Calculated properties

## N1 P5 Rb2 [Fmmm]
DFT (r2SCAN) results
mean nearest-neighbor distance d_NN(P): 1.800 Å